DFT results

compound & symmetry & case & method & computed maximum bandgap in the neighbourhood of the Fermi energy [eV] & computed E_gap (HOMO-LUMO) [eV] \\
\hline
Sc3GaO6 & Cmc21 & neutral O vacancy (site 1 of 4), 40-atom cell & HSE06 hybrid DFT & 3.459 & 3.459 \\